We ran DSH on Ga2SeS [Cm] (-1% [100] uniaxial strain) (remark: doubtful: the step to a band edge, which was taken from another method's bands, may not hold here) and found that its calculated band gap is 2.22 eV.
We ran GGA-PBEsol on ZnS [P63/mmc] and found that its calculated band gap is 0.27 eV. Measurements on ZnS (phase not stated) find a band gap of 3.6 eV (bulk).